DFT results

[r²SCAN+D3(BJ)] Sn4S6SeTe (P3m1), neutral Se-on-Sn antisite (site 4 of 4), 36-atom cell: density of states N(E) averaged over approximately E_F ± 0.4 eV = 0.156 states/eV per atom